First-principles data

With DFT-r2SCAN, we obtain for tetragonal Au2Tb5Sb (I4/mcm) an enthalpy of formation of -0.89 eV per atom.
With r²SCAN+rVV10, we obtain for NaHAt (P-1) an enthalpy of formation of -0.79 eV per atom.